crystal  system  method  remark  result
amorphous In-Ga-Zn oxide (In:Ga:Zn = 2:1:3)  In atom (neighbours O at 2.08, 2.19, 2.20, 2.28, 2.29 and 2.48 Å; nearest metal Zn at 3.05 Å), defect-free, quenched sample 6  HSE06 ΔSCF on r2SCAN geometries  not checked against measurements; a learned potential made the glass  In 3d core-level shift (CLS) from the mean In binding energy in the pristine film 0.26 eV
amorphous mixed oxide of indium, gallium and zinc in the atomic proportions 1:1:2  O atom (bonded to 1 Ga and 3 Zn; 3.14 Å from the defect) at interstitial H (charge -1; as a hydroxyl; nearest metals Zn at 2.4 Å, Zn at 2.5 Å, Zn at 2.5 Å, Ga at 2.5 Å and Zn at 2.9 Å)  r2SCAN  such values missed their lab check; a learned potential made the glass; it may ionize in a larger cell; metals trap two of the electrons, and in HSE06 such forms are almost never as stable as charge +1  C_Q(¹⁷O) 2.02 MHz; EFG asymmetry parameter η 0.76
amorphous mixed oxide of indium, gallium and zinc in the atomic proportions 1:1:4  Zn atom (bonded to 4 O; 3.41 Å from the defect) at an O vacancy holding one H (charge -1; as H on metal; the missing O was bonded to 2 Ga and 2 Zn; nearest metals Zn at 1.3 Å, Ga at 1.9 Å, Ga at 2.4 Å, Zn at 2.5 Å and Zn at 2.9 Å)  LAK on r2SCAN geometries  such values missed their lab check; a learned potential made the glass; metals trap two of the electrons, and in HSE06 such forms are almost never as stable as charge +1  ⁶⁷Zn NQCC (C_Q) -9.4 MHz
saddle-point configuration for an inward C hop at the Al-terminated NiAl(100) surface  1.5 C atoms/nm², between its most stable site up to 2.15 Å deep and that 2.15 to 4.3 Å deep  rev-vdW-DF2  -  C vib. freq. (fixed host, lower of 2 modes ⊥ to path) 546 1/cm; frozen-host vibration frequency of the carbon atom for the harder of its two modes transverse to the path 752 1/cm
dissociation of SiHF* into SiF* and H* on the Si-terminated HfSi(210) surface (lattice parameters b < c < a)  -  r2SCAN+rVV10//rev-vdW-DF2  not checked against measurements  energy of reaction with all species adsorbed separately 0.42 eV
one He atom on free-standing monolayer 1H-MoS2 with O in place of one S of the upper face  -  HSE06-D3(BJ) on r2SCAN+rVV10 geometries  r2SCAN+rVV10 missed its lab check on the few such cases measured; partly strain, at r2SCAN+rVV10's lattice constant  permeation transition-state energy relative to the gas phase 5.41 eV; barrier to pass through the sheet from the upper-side physisorption well 5.44 eV
(101) surface of α-cristobalite SiO2 with 4.9 Q³ silanols per nm²  reaction In-O-H* + Zr(NMe2)4 → In-O-Zr(NMe2)3* + HNMe2 (next cycle's ligand exchange; following O-H* + InMe3 → O-InMe2* + CH4 and then O-InMe2* + H2O → O-InMe(OH)* + CH4 and then O-InMe(OH)* + H2O → O-In(OH)2* + CH4; the grafted In is bonded to one O and one OH of the surface), 1.63 nm² cell  HSE06-D3(BJ)//r2SCAN+rVV10  the starting surface has a lower form  computed initial band gap Eg of the thin slab with its surface states 6.17 eV; E_HOMO (slab, vs. vacuum, before reaction) -8.52 eV; slab LUMO energy relative to vacuum before the reaction step -2.35 eV; computed E_gap (thin slab, incl. surface states, TS) 4.19 eV; computed HOMO–LUMO gap of the thin slab after reaction (including surface states, any gaseous by-product removed) 4.59 eV; E_HOMO (slab, vs. vacuum, after reaction, any gas product removed) -5.80 eV
monoclinic HfO2 (P21/c) with Sr on 3.12% of its metal sites, 1.56% of its O sites vacant as charge compensation and an extra 1.56% vacant without it  stress-free, one quasi-random Hf31SrO62 cell  HSE06 on r2SCAN+rVV10 geometries  not checked against measurements  computed bandgap (counting any defect levels) 2.0 eV